{"formula": "ordered AlP0.2As0.8", "sg": "Cm, #8", "xc": "PBEsol", "remark": "without LO-TO splitting", "highest zone-center phonon [cm-1]": 413}
{"formula": "Zn3SSeTe", "sg": "P3m1", "xc": "PET-OMat-S (machine-learned potential)", "remark": "without LO-TO splitting", "highest zone-center phonon [cm-1]": 289}
{"formula": "Ru2CoNi", "sg": "Pmmm, #47", "xc": "SevenNet-l3i5 (machine-learned potential)", "remark": "without LO-TO splitting", "highest zone-center phonon [cm-1]": 266}
{"formula": "PdNiGeSi", "sg": "Pmc21, #26", "xc": "SevenNet-0 (machine-learned potential)", "remark": "without LO-TO splitting", "highest zone-center phonon [cm-1]": 316}
{"formula": "PbSiGe2", "sg": "R3m, #160", "xc": "PBE", "remark": "without LO-TO splitting", "highest zone-center phonon [cm-1]": 346}
{"formula": "Ni3Al4", "sg": "C2/m, #12", "xc": "EAM (force field)", "remark": "without LO-TO splitting", "highest zone-center phonon [cm-1]": 374}
{"formula": "NaTlGeF6", "sg": "F-43m, #216", "xc": "PET-MAD-S 1.6 (machine-learned potential)", "remark": "without LO-TO splitting", "highest zone-center phonon [cm-1]": 602}
{"formula": "YScInN3", "sg": "C2/m, #12", "xc": "PBEsol", "remark": "without LO-TO splitting", "highest zone-center phonon [cm-1]": 559}